Simulation summary

- Hg4Zn3Se2Te5 (R3m): PBEsol K0 47 GPa